crystal; system; theory; remark; result
vacancy on the Si site near the interface of the HfO2/SiO2 layers on Si(110); 0.8 Å into the Si from interface 1, the upper (110) face of Si against SiO2, at a site bonded to 1 O + 3 Si; HSE06; one site in one model; "spin-only total magnetic moment of the supercell, charge state 0 0.00 μB; minimum O-Si distance across the vacancy (q = 0) 1.67 Å"
interstitial H near the interface of Si3N4 on GaN(1-100); 3.4 Å into the amorphous Si3N4 from interface 2, bonded to 1 N at charge +1, bonded to 1 Si at charge -1; HSE06; one site in one model; "spin-only total magnetic moment of the supercell, charge state -1 0.00 μB; nearest-neighbor distance of the H atom, to Si, charge state -1 1.425 Å; IAO partial charge on H (charge state -1) -0.15 e"